DFT results

Zr2CuIn3 in Cm, no. 8 | r²SCAN | volume: 20.5 A^3/atom
alpha-KrF2 in I4/mmm | r2SCAN with spin–orbit coupling | spin splitting of the valence band: 0.00 meV | valence-band spin-splitting coefficient α: 0.00 eV Å | spin-splitting energy ΔE (CB): 0.00 meV | CB spin-splitting coefficient α: 0.00 eV Å
CsTl(SO4)2 in P-3, no. 147 | HSE | computed lowest direct bandgap: 4.43 eV | computed band gap with SOC: 4.33 eV | computed lowest direct energy gap with spin–orbit effects: 4.43 eV
YIr2B2 in Fddd, no. 70 | r²SCAN | interband ε2 at 0.5 eV: 40 | interband ε2 at 0.75 eV: 22 | interband ε2 at 1 eV: 16 | interband ε2 at 1.25 eV: 12 | interband ε2 at 1.5 eV: 9.1 | interband ε2 at 2 eV: 9.6
CaPd9Sn2 in P4/mmm, no. 123 | r²SCAN | mean Bader atomic volume of calcium: 11.4 Å^3 | mean Bader atomic volume of palladium: 17.2 Å^3 | mean Bader atomic volume of tin: 15.4 Å^3
VMoRhPt in Pmmm | r²SCAN | volume: 14.2 A^3/atom
TiPd5P in P4/mmm, no. 123 | r²SCAN | mean Bader atomic volume of titanium: 9.7 Å^3 | mean Bader atomic volume of palladium: 16.4 Å^3 | mean Bader atomic volume of phosphorus: 12.8 Å^3
KCdZn2(BO3)2F in P-31c, no. 163 | r²SCAN | elastic modulus c11: 194 GPa | elastic modulus c12: 93.6 GPa | elastic modulus c13: 52.8 GPa | elastic modulus c33: 95.0 GPa | elastic modulus c44: 20.6 GPa | elastic modulus c15: -3.8 GPa